Simulation summary

Within ωB97M-V/SMD//B3LYP-D4, the aqueous cleavage of the Si-N bond of Si(NH2)(OH)2-NH2 (a cluster model of silicon nitride) by HF with H3O⁺ (3 further explicit waters, etchant at 1 mol/L, its parts already together, associative path) (remark: this method missed its lab check) is found to have an electronic energy of the reactant complex relative to the isolated reactants of -86.7 kJ mol⁻¹, an electronic energy of the first transition state (Si-O bond formation) relative to the separated reactants of -86.1 kJ mol⁻¹, a ΔE<sub>elec</sub> of the first intermediate (adduct) vs. separated reactants of -120.0 kJ mol⁻¹, an electronic energy ΔE of the second TS (transfer of 2 H) measured from the separated reactants of -110.4 kJ mol⁻¹, a ΔE<sub>el</sub>(separated reactants → adduct IM2) of -173.0 kJ mol⁻¹ and an electronic energy of the third transition state relative to the separated reactants (Si-F forms and 3 H transfers) of -120.9 kJ/mol.
Within ωB97M-V/SMD//B3LYP-D4, OH⁻-induced splitting of Hf(OH)<sub>3</sub>-OHf(OH)<sub>3</sub> (HfO<sub>2</sub> model cluster) at its Hf–O bond under aqueous conditions (4 additional explicit water molecules, 1 M etchant, hydrolysis) (remark: this method missed its lab check; includes the metal's uptake of water; the metal may hold too few waters; forms with a further bridge, which can be much lower, were left out) is found to have an electronic energy of the reactant complex relative to the isolated reactants of -211.9 kJ mol⁻¹, a ΔE‡ for Hf–O cleavage relative to separated reactants of -160.0 kJ mol⁻¹ and an electronic energy of the post-reactive complex measured from the reactants at infinite separation of -184.5 kJ mol⁻¹.
Within ωB97M-V/SMD//B3LYP-D4, the aqueous cleavage of the Si-N bond of Si(OH)3-NHSiH3 (a cluster model of silicon nitride) by H2O2 (keeping its O-O bond) (plus 3 explicit H2O, etchant conc. 1 M, proceeding associatively) (remark: this method missed its lab check) is found to have an electronic energy of the reactant complex relative to the isolated reactants of -43.4 kJ mol⁻¹, an electronic energy ΔE of transition state 1 (hydrogen transfer and Si–O bond formation) referenced to the free reactants of 16.0 kJ mol⁻¹, a ΔE<sub>elec</sub> of the first intermediate (adduct) vs. separated reactants of 15.0 kJ mol⁻¹, a ΔE(TS2, H transfer) relative to separated reactants of 15.5 kJ mol⁻¹, a ΔE<sub>el</sub>(separated reactants → adduct IM2) of -49.3 kJ mol⁻¹ and a ΔE<sub>el</sub> of the Si–N bond-breaking transition state TS3 vs. separated reactants of -23.8 kJ mol⁻¹.
Si-Ge bond oxidation in an aqueous medium with HO<sub>2</sub>⁻ as the oxidant (SiGe represented by a Si(GeH<sub>3</sub>)<sub>2</sub>(OH)-GeH<sub>3</sub> cluster) (microsolvated by 3 additional H2O, c(etchant) = 1 mol/L, oxidation in multiple steps) was studied in ωB97M-V/SMD//B3LYP-D4 (remark: this method missed its lab check), where its electronic energy of the reactant complex relative to the isolated reactants equals -74.5 kJ mol⁻¹, its electronic energy of the first transition state (Si-O bond formation) relative to the separated reactants equals -43.6 kJ mol⁻¹, its ΔE<sub>elec</sub> of the intermediate (adduct) vs. separated reactants equals -64.4 kJ mol⁻¹, its electronic energy of the second transition state relative to the separated reactants (Ge-O forms, Si-Ge breaks, O-O breaks and H transfer) equals -44.8 kJ/mol and its electronic energy of the post-reactive complex measured from the reactants at infinite separation equals -515.6 kJ mol⁻¹.
Si–N bond cleavage by aqueous HF<sub>2</sub>⁻ in the silicon nitride cluster model Si(NH<sub>2</sub>)<sub>2</sub>F-NH<sub>2</sub> (plus 3 explicit H2O, etchant conc. 1 M, proceeding associatively) was studied in ωB97M-V/SMD//B3LYP-D4 (remark: this method missed its lab check), where its electronic energy of the reactant complex relative to the isolated reactants equals -42.3 kJ mol⁻¹, its electronic energy of the first transition state (Si-F bond formation) relative to the separated reactants equals -28.3 kJ mol⁻¹, its ΔE<sub>elec</sub> of the first intermediate (adduct) vs. separated reactants equals -109.7 kJ mol⁻¹, its ΔE<sub>el</sub>(separated reactants → adduct IM2) equals -109.5 kJ mol⁻¹, its ΔE(TS2, Si–N cleavage) relative to separated reactants equals -64.4 kJ mol⁻¹ and its electronic energy of the post-reactive complex measured from the reactants at infinite separation equals -151.7 kJ mol⁻¹.
the aqueous cleavage of the Si-O bond of Si(OH)-O at a bridgehead of the cage Si(OSiH2O)3SiH (a cluster model of SiO2) by F⁻ (plus 3 explicit H2O, etchant conc. 1 M, proceeding associatively) was studied in ωB97M-V/SMD//B3LYP-D4 (remark: this method missed its lab check), where its electronic energy of the reactant complex relative to the isolated reactants equals -55.8 kJ mol⁻¹, its electronic energy of the first transition state (Si-F bond formation) relative to the separated reactants equals -32.5 kJ mol⁻¹, its ΔE<sub>elec</sub> of the intermediate (adduct) vs. separated reactants equals -63.9 kJ mol⁻¹, its ΔE(TS2, Si–O cleavage) relative to separated reactants equals -23.8 kJ mol⁻¹ and its electronic energy of the post-reactive complex measured from the reactants at infinite separation equals -49.3 kJ mol⁻¹.
the aqueous cleavage of the Si-N bond of Si(NH2)(OH)2-NHSiH3 (a cluster model of silicon nitride) by F⁻ (3 further explicit waters, etchant at 1 mol/L, associative path) was studied in ωB97M-V/SMD//B3LYP-D4 (remark: this method missed its lab check), where its electronic energy of the reactant complex relative to the isolated reactants equals -59.8 kJ mol⁻¹, its electronic energy of the first transition state (Si-F bond formation) relative to the separated reactants equals -34.9 kJ mol⁻¹, its ΔE<sub>elec</sub> of the first intermediate (adduct) vs. separated reactants equals -51.0 kJ mol⁻¹, its ΔE(TS2, H transfer) relative to separated reactants equals -7.1 kJ mol⁻¹, its ΔE<sub>el</sub>(separated reactants → adduct IM2) equals -23.5 kJ mol⁻¹ and its electronic energy of the hydrogen-transfer transition state (TS3) referenced to the infinitely separated reactants equals -11.3 kJ mol⁻¹.
Zr-O bond breaking by H2O in the water-solvated Zr(OH)<sub>2</sub>F-OZr(OH)<sub>3</sub> cluster model of ZrO<sub>2</sub> (hydrolysis in pure water, 3 additional explicit water molecules) was studied in ωB97M-V/SMD//B3LYP-D4 (remark: this method missed its lab check; includes the metal's uptake of water; the metal may hold too few waters; forms with a further bridge, which can be much lower, were left out), where its electronic energy of the reactant complex relative to the isolated reactants equals -146.3 kJ mol⁻¹, its ΔE‡ for Zr–O cleavage relative to separated reactants equals -92.5 kJ mol⁻¹ and its electronic energy of the post-reactive complex measured from the reactants at infinite separation equals -110.9 kJ mol⁻¹.
Within ωB97M-V/SMD//B3LYP-D4, Ge-Si bond breaking by H2O in the water-solvated Ge(GeH<sub>3</sub>)<sub>2</sub>(OH)-SiH<sub>3</sub> cluster model of SiGe (direct mechanism in pure water, no adduct, 3 extra explicit H2O) (remark: this method missed its lab check) is found to have an electronic energy of the reactant complex relative to the isolated reactants of -35.2 kJ mol⁻¹, an electronic energy of the transition state relative to the separated reactants (Ge-O forms, Ge-Si breaks and H transfer) of 122.3 kJ/mol and an electronic energy of the post-reactive complex measured from the reactants at infinite separation of -40.3 kJ mol⁻¹.
Ti-O bond breaking by H2O in the water-solvated TiF<sub>3</sub>-OTi(OH)<sub>3</sub> cluster model of TiO<sub>2</sub> (hydrolysis in pure water, 3 additional explicit water molecules) was studied in ωB97M-V/SMD//B3LYP-D4 (remark: this method missed its lab check; includes the metal's uptake of water; the metal may hold too few waters; forms with a further bridge, which can be much lower, were left out), where its electronic energy of the reactant complex relative to the isolated reactants equals -103.7 kJ mol⁻¹, its ΔE‡ for Ti–O cleavage relative to separated reactants equals -45.6 kJ mol⁻¹ and its electronic energy of the post-reactive complex measured from the reactants at infinite separation equals -56.3 kJ mol⁻¹.
Within ωB97M-V/SMD//B3LYP-D4, the aqueous oxidation of the Si-H bond of Si(AsH2)(SiH3)(OH)-H (a cluster model of silicon with arsenic) by HO2⁻ (3 further explicit waters, etchant at 1 mol/L, multistep oxidation) (remark: this method missed its lab check) is found to have an electronic energy of the reactant complex relative to the isolated reactants of -68.7 kJ mol⁻¹, an electronic energy of the first transition state (Si-O bond formation) relative to the separated reactants of -48.2 kJ mol⁻¹, a ΔE<sub>elec</sub> of the intermediate (adduct) vs. separated reactants of -75.6 kJ mol⁻¹ and an electronic energy of the post-reactive complex measured from the reactants at infinite separation of -511.2 kJ mol⁻¹.
Within ωB97M-V/SMD//B3LYP-D4, the aqueous cleavage of the Si-O bond of SiF3-OSi(NH2)3 (a cluster model of silicon oxynitride) by F⁻ (3 further explicit waters, etchant at 1 mol/L, associative path) (remark: this method missed its lab check) is found to have an electronic energy of the reactant complex relative to the isolated reactants of -37.4 kJ mol⁻¹, a ΔE<sub>elec</sub> of the first intermediate (adduct) vs. separated reactants of -104.8 kJ mol⁻¹, an electronic energy of TS2 (Si–O bond formation) relative to separated reactants of -84.9 kJ mol⁻¹, a ΔE<sub>el</sub>(separated reactants → adduct IM2) of -107.4 kJ mol⁻¹, an electronic energy of the hydrogen-transfer transition state (TS3) referenced to the infinitely separated reactants of -96.0 kJ mol⁻¹ and a relative electronic energy of intermediate 3 (adduct, separated reactants as zero) of -121.9 kJ mol⁻¹.
the aqueous-phase reaction of HF and H<sub>3</sub>O⁺ with the Si cluster model SiH(SiH<sub>3</sub>)<sub>2</sub>-SiH<sub>3</sub> that breaks the Si–Si bond (associative route in 1 M pre-associated etchant with 3 extra explicit solvent waters) was studied in ωB97M-V/SMD//B3LYP-D4 (remark: this method missed its lab check), where its electronic energy of the reactant complex relative to the isolated reactants equals -20.2 kJ mol⁻¹, its electronic energy of the first saddle point (Si–F bond making with 4 H transfers) relative to the separated-reactant asymptote equals 89.4 kJ mol⁻¹, its ΔE<sub>elec</sub> of the intermediate (adduct) vs. separated reactants equals 65.7 kJ mol⁻¹, its electronic energy of the second transition state relative to the separated reactants (Si-Si breaks and H transfer) equals 87.3 kJ/mol and its electronic energy of the post-reactive complex measured from the reactants at infinite separation equals -89.9 kJ mol⁻¹.
the aqueous cleavage of the Si-N bond of Si(NHSiH3)2F-NHSiH3 (a cluster model of silicon nitride) by acid hydrolysis with H3O⁺ (3 further explicit waters, etchant at 1 mol/L, associative path) was studied in ωB97M-V/SMD//B3LYP-D4 (remark: this method missed its lab check), where its electronic energy of the reactant complex relative to the isolated reactants equals -31.3 kJ mol⁻¹, its electronic energy of the first transition state (Si-O bond formation) relative to the separated reactants equals -18.6 kJ mol⁻¹, its ΔE<sub>elec</sub> of the first intermediate (adduct) vs. separated reactants equals -54.0 kJ mol⁻¹, its ΔE(TS2, H transfer) relative to separated reactants equals -40.1 kJ mol⁻¹, its ΔE<sub>el</sub>(separated reactants → adduct IM2) equals -57.6 kJ mol⁻¹ and its electronic energy of the hydrogen-transfer transition state (TS3) referenced to the infinitely separated reactants equals -40.5 kJ mol⁻¹.
Within ωB97M-V/SMD//B3LYP-D4, H<sub>3</sub>O⁺-mediated Si–C bond hydrolysis in SiF<sub>3</sub>–CH<sub>3</sub> (low-k SiCOH cluster model) in aqueous solution (plus 6 explicit H2O, etchant conc. 1 M, proceeding associatively) (remark: this method missed its lab check; probably too high, as the hydronium must stay beside the bond) is found to have an electronic energy of the reactant complex relative to the isolated reactants of -18.9 kJ mol⁻¹, an electronic energy ΔE of transition state 1 (hydrogen transfer and Si–O bond formation) referenced to the free reactants of 4.9 kJ mol⁻¹, a ΔE<sub>elec</sub> of the intermediate (adduct) vs. separated reactants of -17.9 kJ mol⁻¹, an electronic energy ΔE<sub>el</sub> of the second TS (H transfer with rupture of the Si–C bond) referenced to the infinitely separated reactants of 99.2 kJ mol⁻¹ and an electronic energy of the post-reactive complex measured from the reactants at infinite separation of -106.8 kJ mol⁻¹.
H<sub>3</sub>PO<sub>4</sub>-assisted hydrolysis of the Si–N bond in the silicon nitride cluster model Si(NH<sub>2</sub>)<sub>3</sub>-NH<sub>2</sub> in aqueous solution (plus 3 explicit H2O, etchant conc. 1 M, proceeding associatively) was studied in ωB97M-V/SMD//B3LYP-D4 (remark: this method missed its lab check), where its electronic energy of the reactant complex relative to the isolated reactants equals -80.8 kJ mol⁻¹, its electronic energy of the first transition state (Si-O bond formation) relative to the separated reactants equals -53.9 kJ mol⁻¹, its ΔE<sub>elec</sub> of the first intermediate (adduct) vs. separated reactants equals -99.4 kJ mol⁻¹, its ΔE(TS2, H transfer) relative to separated reactants equals -76.6 kJ mol⁻¹, its ΔE<sub>el</sub>(separated reactants → adduct IM2) equals -86.2 kJ mol⁻¹ and its third transition-state electronic energy for 2 hydrogen transfers, referenced to infinitely separated reactants equals -84.0 kJ mol⁻¹.